Calculated properties

crystal	symmetry	case	theory	result	experiment
BiSb2ScSe6	-	ultrathin sheet	r2SCAN	lattice constant a 4.006 Å; lattice constant b 7.121 Å; height between the outermost atoms 6.805 Å	-
PbS2	Pa-3	In substituting for Pb, 1 in 16	r2SCAN	lattice constant a 6.899 Å; mean distance from the doped site to its 6 nearest neighbours 2.786 Å; change in volume per atom -1.246 %	-
Al4CoCuTi2	R-3m	-	r2SCAN	lattice constant a 4.332 Å; lattice constant c 20.72 Å	-
Pd7Sc3	P-1	Zn-for-Pd substitution (site 4 of 4), 1 in 21	PBEsol	lattice constant a 4.033 Å; lattice constant b 5.540 Å; lattice constant c 7.527 Å; mean distance from the doped site to its 12 nearest neighbours 2.791 Å; change in volume per atom -0.083 %	-
TiSi2	P3212	Bi substituting for Si, 1 in 18	r2SCAN	lattice constant a 4.771 Å; lattice constant c 6.624 Å; mean distance from the doped site to its 10 nearest neighbours 2.802 Å; change in volume per atom 3.828 %	-
CaIn5Pt	P4/mmm	Cd-for-In substitution (11-fold site), 1 in 20	r2SCAN	lattice constant a 4.698 Å; lattice constant c 7.507 Å; mean distance from the doped site to its 11 nearest neighbours 3.157 Å; change in volume per atom -0.338 %	-
P2Pd4Y	P42/mnm	-	r2SCAN	lattice constant a 7.668 Å; lattice constant c 3.807 Å	-
Ga8Mg2Ni	Cmmm	Cd-for-Ga substitution (site 2 of 3), 1 in 24	r2SCAN	lattice constant a 5.872 Å; lattice constant b 5.838 Å; lattice constant c 10.87 Å; mean distance from the doped site to its 12 nearest neighbours 2.953 Å; change in volume per atom 0.929 %	-
AlCl4Hg2In	Cm	-	r2SCAN	lattice constant a 6.163 Å; lattice constant b 13.12 Å; lattice constant c 6.342 Å	-
4H-SnS2	P63mc	Bi substituting for S (site 2 of 2), 1 in 16	r2SCAN+D3(BJ)	lattice constant a 3.672 Å; lattice constant c 12.22 Å; mean distance from the doped site to its 3 nearest neighbours 2.977 Å; change in volume per atom 3.230 %	-
potassium manganese chloride (KMnCl3)	I4/mcm	-	HSE06	lattice constant a 7.005 Å; lattice constant c 10.25 Å	-
BaCaBiBr	R-3m	-	HSE06	lattice constant a 5.305 Å; lattice constant c 39.30 Å; density 4.851 g/cm³; mean distance to the nearest neighbour 3.241 Å; shortest distance between two atoms 3.207 Å	-
CoCuLaP2	I-4m2	-	PBEsol	lattice constant a 3.927 Å; lattice constant c 9.958 Å	-
Bi2IInS4	C2/m	-	r2SCAN	lattice constant a 12.72 Å; lattice constant b 3.955 Å; lattice constant c 9.881 Å	-
CaSO4	P6422	Se substituting for S, 1 in 6	r2SCAN	lattice constant a 7.011 Å; lattice constant c 6.336 Å; mean distance from the doped site to its 4 nearest neighbours 1.638 Å; change in volume per atom 1.856 %	-
As3Bi4	R-3m	Mg-for-Bi substitution (3-fold site), 1 in 16	r2SCAN	lattice constant a 4.165 Å; lattice constant c 38.55 Å; mean distance from the doped site to its 3 nearest neighbours 2.735 Å; change in volume per atom -1.433 %	-
CaCu4Mg2	I4/mcm	-	r2SCAN	lattice constant a 7.723 Å; lattice constant c 8.075 Å; density 4.729 g/cm³; mean distance to the nearest neighbour 2.623 Å; shortest distance between two atoms 2.522 Å	-
Na3TlI4	Cmmm	Te substituting for I (next to 5 Na and 1 Tl), 6.25% Te	r2SCAN	lattice constant a 9.422 Å; lattice constant b 13.21 Å; lattice constant c 4.647 Å; mean distance from the doped site to its 6 nearest neighbours 3.244 Å; change in volume per atom -0.867 %	-
BNi4Y	P6/mmm	-	r2SCAN	lattice constant a 4.950 Å; lattice constant c 6.880 Å	-
In3PtTi12	P4/mmm	-	r2SCAN	lattice constant a 4.121 Å; lattice constant c 16.45 Å	-
Mg5Zn	Pmmm	-	PBEsol	lattice constant a 3.116 Å; lattice constant b 3.137 Å; lattice constant c 12.80 Å	-
MoSiZr	Pnma	-	r2SCAN	lattice constant a 6.981 Å; lattice constant b 3.528 Å; lattice constant c 8.221 Å	-
CdCu2GeS2Se2	C2	-	r2SCAN	lattice constant a 12.09 Å; lattice constant b 5.629 Å; lattice constant c 5.641 Å	-
1T-zirconium ditelluride	-	-	r2SCAN+D3(BJ)	lattice constant a 3.983 Å; lattice constant c 6.706 Å	a = 3.95 Å (CdI2 type)
Bi4GeTe7	P-3m1	Mg-for-Bi substitution (site 1 of 2), 1 in 12	r2SCAN+rVV10	lattice constant a 4.337 Å; lattice constant c 24.25 Å; mean distance from the doped site to its 6 nearest neighbours 3.024 Å; change in volume per atom -1.447 %	-
lithium nickel phosphate (LiNiPO4)	Cmcm	-	r2SCAN	lattice constant a 5.360 Å; lattice constant b 8.110 Å; lattice constant c 6.101 Å	-
NiAs-type IrSn	P63/mmc	Mn substituting for Ir, 5.56% Mn	r2SCAN	lattice constant a 4.011 Å; lattice constant c 5.608 Å; mean distance from the doped site to its 8 nearest neighbours 2.795 Å; change in volume per atom 0.647 %	-
SbSc3Se2	C2/c	S-for-Se substitution (site 1 of 2), 1 in 12	r2SCAN	lattice constant a 6.858 Å; lattice constant b 11.89 Å; lattice constant c 6.845 Å; mean distance from the doped site to its 6 nearest neighbours 2.572 Å; change in volume per atom -0.479 %	-
Ag2K2Te4Zr	C222	Nb-for-Zr substitution, 1 in 4	r2SCAN	lattice constant a 6.466 Å; lattice constant b 14.71 Å; lattice constant c 6.454 Å; mean distance from the doped site to its 4 nearest neighbours 2.701 Å; change in volume per atom -0.398 %	-
Au3Pd4Sc	I4/mmm	-	r2SCAN	lattice constant a 4.125 Å; lattice constant c 15.29 Å; density 13.55 g/cm³; mean distance to the nearest neighbour 2.795 Å; shortest distance between two atoms 2.789 Å	-
GeSb4Se7	P-3m1	Cl substituting for Se (site 3 of 4), 1 in 28	r2SCAN+rVV10	lattice constant a 4.034 Å; lattice constant c 22.55 Å; mean distance from the doped site to its 3 nearest neighbours 2.915 Å; change in volume per atom 0.986 %	-
AlGa2Rh4Y	R-3m	-	r2SCAN	lattice constant a 4.334 Å; lattice constant c 22.17 Å	-